First-principles data

crystal & symmetry & theory & remark & energy relative to the composition-weighted average of Mg$_{2}$SiO$_{4}$ and Mg$_{2}$GeO$_{4}$ in their Pnma forms [meV/atom] \\
\hline
Mg8SiGe3O16 & Pm & PBE0 & doubtful: it includes the strain energy of another functional's geometry & 2.495 \\